compound	space group	system	theory	remark	surface energy σ [J m⁻²]
orthorhombic MnFe	Pmma, orthorhombic	(001) face	r²SCAN	-	1.70
orthorhombic Ta3Os2	Cmm2, orthorhombic	(310) face	r²SCAN	-	3.17
monoclinic Mo4N3	C2/m, monoclinic	(100) face	r²SCAN	-	1.81
monoclinic Ba3IrAu	P21/m, monoclinic	(100) face	r²SCAN	perhaps lowered by a distortion	0.29
tetragonal Nb7Ga24Bi	P4/mmm, tetragonal	(112) face	r²SCAN	perhaps lowered by a distortion	0.90
L10 VPt	-	(101) face	r²SCAN	-	2.26
monoclinic Na3BN2	P21/c, monoclinic	(10-2) face	r²SCAN+rVV10	-	0.67
C36 MgNi2	P63/mmc	(0001) surface	r²SCAN	-	1.88